First-principles data

HISS run on an N vacancy near the interface of Al2O3 on GaN(0001), 1.5 Å into the GaN from interface 1, the Ga face, (0001), of GaN against Al2O3, at a site bonded to 4 Ga (remark: one site in one model; a metastable level in HSE06; the defect moves or rebonds away from this site; includes a wider rearrangement of the stack; the same calculation in HSE06 missed its lab check) finished: (+2/+1) charge transition level above the VBM of GaN = 1.23 eV
harmonic transition-state theory on r²SCAN+rVV10//rev-vdW-DF2 run on Al(N(CH3)2)F* decomposition to AlF* and N(CH3)2* on the Al termination of Al3Ta(110) (remark: the same calculation in rev-vdW-DF2 missed its lab check on barriers) finished: base-10 logarithm of the forward reaction rate constant in s⁻¹ at 200 °C = 0.5, base-10 logarithm of the forward reaction rate constant in s⁻¹ at 300 °C = 2.7, base-10 logarithm of the forward reaction rate constant in s⁻¹ at 400 °C = 4.3, log10 of the backward rate constant in site⁻¹ s⁻¹ at 300 °C and unit coverages = 9.0
r²SCAN + Landauer transport run on the Σ29 (520)[001] symmetric tilt grain boundary in CsCl-type RuAl (remark: this method missed its lab check on pure metals' clean boundaries; a lower structure may exist) finished: Sharvin-corrected specific resistance = 2.38 fΩ m², ⟨R⟩, average electron reflection probability = 75.9 %, area-normalised Landauer conductance, G/A = 0.3185 ×10¹⁵ S/m²
r²SCAN+rVV10 run on otherwise H-covered Si(001)-2×1, band of the Ge-H stretch of GeH2 bonded to two Si (the lower in wavenumber of 2 such; one mode per cell) at the reacting site before the step Cl* + H* → HCl(g) (with both atoms from the first of two neighbouring top atoms that aren't dimerised (SiH-Cl and GeH-H); each site atom also has an outer H), 2.4 nm² cell (remark: not checked against measurements; this method's intensities are noisy on Si and Ge, and weak ones by twofold or more) finished: IR intensity per cell with the field normal to the surface = 5.0 km/mol
ωB97M-V/SMD//B3LYP-D4 run on aqueous reaction Si(NH2)2(OH)-NH2 + F⁻ (Si–N cleavage, SiN_x cluster model), 3 extra explicit H2O, [etchant] = 1 M, associative pathway (remark: this method missed its lab check; the change with temperature is unreliable; ωB97M-V's Si-N barriers are far below those from measured etch rates) finished: maximum Gibbs energy rise from the reactants or any minimum to a later transition state at 80 °C = 71.3 kJ/mol, lg(k/s⁻¹) per bond from Eyring theory at 80 °C and c(etchant) = 1 mol/L = 2.3
LAK on r²SCAN geometries run on InGaZnO4 in a low-density amorphous state at 4.75 g/cm³, In atom (neighbours O at 2.07, 2.08, 2.15, 2.18 and 2.36 Å; nearest metal Zn at 3.04 Å; 2.5 Å from the defect) at an O vacancy (charge +1; the missing O was bonded to 2 In and 1 Zn; nearest metals In at 2.0 Å, In at 2.5 Å, Zn at 2.7 Å, Ga at 3.3 Å and In at 3.6 Å) (remark: a learned potential made the glass; this form is never the stable one in HSE06) finished: local s spin magnetization inside the PAW sphere = -0.001 electrons, α minus β p-electron population in the atom's PAW sphere = -0.002 electrons, net spin of d character in the atom's projector augmented-wave sphere = 0.002 electrons
r²SCAN with semicore states run on In2O3 (amorphous), O atom (bonded to 4 In at 2.18 to 2.34 Å), pristine, quenched model 3 (remark: such values missed their lab check; a learned potential made the glass) finished: C_Q (e²qQ/h) of ¹⁷O = 1.97 MHz
LC-ωPBE-D3(BJ)/SMD//B3LYP-D4 run on Cl2 + Ge(OH)2(GeH3)2 → GeH3Cl + GeCl(OH)2(GeH3) (in water), non-ionized species at 1 mol·L⁻¹ in pure water, solvent not modeled explicitly (remark: checked against only a few measurements) finished: ΔG at 25 °C = -320.5 kJ/mol
PBE0-D3(BJ) run on gas-phase reaction AlMe2Cl(C2H4) → AlMe2Cl + C2H4 (remark: this method missed its lab check; a ligand is only loosely held) finished: BDE_298 = 40.9 kJ/mol, reaction entropy at a temperature of 298 K and a pressure of 1 bar = 149 J/(mol K)
optB88-vdW//rev-vdW-DF2 run on scission of chemisorbed SiHF2 into adsorbed SiHF and adsorbed F on CsCl-type RuSi(110) with Ru/Si termination (remark: the same calculation in rev-vdW-DF2 missed its lab check) finished: energy barrier for the surface reaction from the adsorbed initial state = 1.10 eV
optB88-vdW//rev-vdW-DF2 run on the reaction CH3CH(CH3)NCHCHNC(CH3)CH3* → CH3CH(CH3)NCHCHNC(CH2)CH3* + H* on Al/Ni-terminated NiAl(110) (remark: not checked against measurements) finished: Δ_rE for separately adsorbed species = 0.34 eV
ωB97X-D3(BJ) run on gaseous CuCl(py)⁺, doublet, cation of: chloro(pyridine)copper finished: Hirshfeld partial charge on copper = 0.66 e, Hirshfeld partial charge on chlorine = -0.08 e, Hirshfeld charge on the pyridine ligand = 0.42 e, Hirshfeld ρ_s(Cu) = 0.52, Hirshfeld ρ_s(Cl) = 0.43, Hirshfeld spin population on the pyridine ligand = 0.04
PBE0-D3(BJ) run on gaseous [Rh(CO)4]2 finished: d_min(Rh-C), central atom to ligand = 1.913 Å, longest Rh–C coordination distance at the Rh center = 1.937 Å, partial charge on the central Rh from IAO population analysis = 0.53 e, Bader charge of the central Rh atom = 0.45 e, r(M···M) between the two central atoms = 2.815 Å
PBEsol ΔSCF on r²SCAN+rVV10 geometries run on CoSi2(111) (bare, Si-Co-Si termination), S atom (bonded to C, and to Si of the surface) of intact adsorbed COS, areal coverage of 0.91 per square nanometer (remark: not checked against measurements; at best metastable, as a reacted form is lower) finished: ΔBE(S 2p3/2) vs. S bonded to C in COS(g) (adsorbate-free surface work function Φ added) = -3.52 eV
rev-vdW-DF2 run on CH3 adsorbed on Br-precovered Mo(110) with 6.2 Br atoms per nm², lateral cell area: 1.12 nm² finished: net Bader charge of the adsorbate = -0.47 e, change in work function due to adsorption = -0.06 eV, maximum harmonic vibrational wavenumber of the adsorbate = 2856 cm⁻¹
ωB97M-V//ωB97X-D3(BJ) run on gas-phase ion-pair formation e⁻ + HfCl2(OiPr) → HfCl2⁻ + OiPr⁺ (rearranged) + e⁻ (remark: not checked against measurements) finished: E_th (thermochemical, 0 K) = 9.49 eV
r²SCAN molecular dynamics run on fluorinated monoclinic HfO2(-111) with 18.3 × 10¹⁴ F atoms/cm², one impact of a neutral 25 eV Ar atom, incident along the normal, aimed at a point 0.1 Å from the middle of the widest gap between the top atoms, on a line that passes 1.73 Å from F 1.0 Å above the top and 1.85 Å from F 0.3 Å above the top, slab at 0 K, depths below the host's highest atom, negative above it (remark: one trajectory, not a mean) finished: lattice kinetic energy of the slab at time 1.2 fs = 0.00 eV, lattice kinetic energy of the slab at time 7.1 fs = 0.00 eV, lattice kinetic energy of the slab at time 13 fs = 0.01 eV, lattice kinetic energy of the slab at time 19.1 fs = 0.19 eV, lattice kinetic energy of the slab at time 25.6 fs = 1.33 eV, lattice kinetic energy of the slab at time 30.4 fs = 3.70 eV
scalar-relativistic r²SCAN run on an isolated pair of neutral Ca and Tl atoms, lowest electronic state found, the interaction energy over the bare nuclei's repulsion (remark: not checked against measurements) finished: screening function Φ(R = 0.7 Å) = 0.0221, screening function Φ(R = 0.8 Å) = 0.0152, screening function Φ(R = 0.9 Å) = 0.0108
scalar-relativistic r²SCAN run on an isolated pair of neutral Be and Zr atoms, lowest electronic state found, the interaction energy over the bare nuclei's repulsion (remark: not checked against measurements) finished: screening function Φ(R = 0.35 Å) = 0.151, screening function Φ(R = 0.4 Å) = 0.123, screening function Φ(R = 0.45 Å) = 0.100, screening function Φ(R = 0.5 Å) = 0.0828, screening function Φ(R = 0.6 Å) = 0.0580
optB88-vdW//rev-vdW-DF2 run on the reaction CCHCHCCHCHCH2CO* → CCHCHCCHCHCHCO* + H* on Rh(211) (remark: the same calculation in rev-vdW-DF2 missed its lab check) finished: energy barrier for the surface reaction from the adsorbed initial state = 0.85 eV
r2SCAN run on S interstitial at the asymmetric 70° (10 -6 -4 1)/(8 -6 -2 -9) grain boundary in hcp Ru, MLIP stability rank 11/76 (rank 1 most stable), solute coverage 0.99 atoms/nm² finished: shortest S-Ru contact = 2.26 Å, q_Bader(S solute) = -0.59 e, sulfur solute atomic volume from Voronoi tessellation = 12.8 Å^3
r2SCAN run on a-In–Ga–Zn–O with cation ratio In:Ga:Zn = 2:3:1, In atom (bonded to 6 O; 2.12 Å from the defect) at an O vacancy (charge +2; the missing O was bonded to 1 In and 2 Ga; nearest metals In at 2.1 Å, Ga at 2.3 Å, Ga at 2.5 Å, Ga at 2.6 Å and Ga at 3.5 Å) (remark: not checked against measurements; a learned potential made the glass; without the cell's charged background, about 0.2 eV higher per unit of positive charge; with the core hole its sign may differ) finished: initial-state In 1s core-level binding energy shift relative to the In average in the defect-free film = 0.35 eV, initial-state contribution to the In 1s binding energy shift, referenced to the same atom with no defect present = 0.07 eV
PBEsol (partly with r²SCAN force constants) + T-matrix and Boltzmann transport run on cubic BAs, F substituting for As, 1×10²⁰ defects per cm³ in the +1 charge state, 1 unpaired spin each, F displaced from the lattice site, without phonon-carrier scattering (remark: the same calculation in r2SCAN missed its lab check on dopants that give free carriers; leaves out scattering by the defect's spin or reorientation; from a small supercell, whose images affect the defect strongly) finished: phonon thermal conductivity at 200 K = 116 W/(m K), phonon thermal conductivity at 400 K = 72.6 W/(m K), phonon thermal conductivity at 600 K = 58.2 W/(m K)
rev-vdW-DF2//r²SCAN+rVV10 run on a-Al2O3 with a surface OH coverage of 7.2 per nm², reaction [C2H3O2]* + Mo(MeCp)(CO)2(NO) → [C2H3O2]Mo(MeCp)(CO)(NO)* + CO (Mo(MeCp)(CO)2(NO) = dicarbonyl(methylcyclopentadienyl)(nitrosyl)molybdenum) at a full inhibitor layer of acetic acid (bound by AcOH + OH* → C2H3O2* + H2O; 5.4 per nm²), slab cell with a surface area of 1.11 nm² (remark: not checked against measurements; one patch of a glass that a learned potential made; the reference layer relaxed to a lower form; the slab has a lower form) finished: ΔE, separated reactants → adsorbed products = 0.88 eV, reaction energy from the separated reactants to the separated products = 0.93 eV
PBE0-D3(BJ)//ωB97X-D3(BJ) run on the gas-phase dissociative electron attachment e⁻ + In(O2CH)3 → In(O2CH)2 + O2CH⁻ (remark: not checked against measurements) finished: E_th (thermochemical, 0 K) = 0.59 eV
PBEsol (partly with r²SCAN force constants) + T-matrix and Boltzmann transport run on AlSb, B substituting for Sb, q = -2, n_def = 1 × 10²⁰ cm⁻³, no scattering by free carriers (remark: the same calculation in r2SCAN missed its lab check on dopants that give free carriers; the defect's scattering is probably a little low) finished: phonon thermal conductivity at 200 K = 30.5 W/(m K), phonon thermal conductivity at 400 K = 17.0 W/(m K), phonon thermal conductivity at 600 K = 11.7 W/(m K)
binary-encounter-Bethe (BEB) theory on Hartree-Fock orbitals with an ωB97M-V threshold run on gaseous Mo(CNMe), name: (methyl isocyanide)molybdenum (remark: not checked against measurements; Hartree-Fock's electronic state may differ from DFT's; a ground state's spin is unsure) finished: total ionization cross section at an incident electron energy of 8 eV = 0.393 Å², total ionization cross section at an incident electron energy of 10 eV = 1.07 Å², total ionization cross section at an incident electron energy of 12 eV = 2.07 Å², total ionization cross section at an incident electron energy of 15 eV = 3.74 Å², total ionization cross section at an incident electron energy of 20 eV = 6.43 Å², total ionization cross section at an incident electron energy of 30 eV = 9.88 Å²
r²SCAN+rVV10 on rescaled rev-vdW-DF2 geometries run on substitutional As at the Co site 2.1 Å below the Al/Co-terminated CoAl(110) surface (remark: the same calculation in rev-vdW-DF2 missed its lab check on pure metals; the slab may have a lower magnetic state; metastable, as a structure with a displaced host atom lies over 1 eV lower) finished: As_Co defect formation energy with chemical potentials from gas-phase AsH3 minus 3/2 H2 for As and the ferromagnetic elemental solid for Co = 1.44 eV, E_seg (vs. equivalent site 4.1 Å deep, negative when this site is preferred) = -1.22 eV
PBEsol run on a-Si3N4 surface model with NH2 and NH terminations (areal densities of 4.3 and 4.3 nm⁻², respectively), band of the N-H stretch of hydrogen-bonded NH bonded to two Si (2 modes per cell), A_cell = 1.2 nm² (remark: one small patch, and a learned potential made the glass) finished: d_avg of the bonds involved in the stretching mode = 1.032 Å
HSE06 ΔSCF on r²SCAN+rVV10 geometries run on α-cristobalite SiO2(101) with 4.9 single silanols per nm², C atom (in C6H19N3OTa; bonded to 3 H and N; one of 6 alike) of the adsorbed product of the step O-Ta(NMe2)4* + H2O → O-Ta(NMe2)3(OH)* + HNMe2 (earlier: Ta(NMe2)5 binds at O-H and loses NMe2 as HNMe2), coverage 0.61 per nm² (remark: its lab check passed, but had no case like this; the product may have lower forms) finished: C 1s BE (vs. E_vac of the adsorbate-free surface, one-point calibration to experiment) = 291.29 eV
RPBE-D3//r²SCAN+rVV10 run on PCl3 on hydroxylated anatase TiO2(001) with 4.7 terminal OH per nm², undissociated, 0.78 molecules/nm² (remark: not checked against measurements; the real surface's reconstruction is left out) finished: ΔE_ads (negative means binding) = -0.51 eV
HSE06 on r²SCAN geometries run on AlN (space group P63mc), Al PKA, wurtzite-type, 192-atom supercell at 0 K, one trajectory with recoil energy 29.7 eV, recoil atom 4-fold coordinated by N, moving away from one bonding partner ~3° off their bond axis, 67° from head-on with a bonding partner, polar angle 72° from c, Al atom 4.2 Å along the launch line and 1.3 Å off it (remark: not checked against measurements) finished: maximum potential energy along the trajectory relative to the perfect crystal = 22.82 eV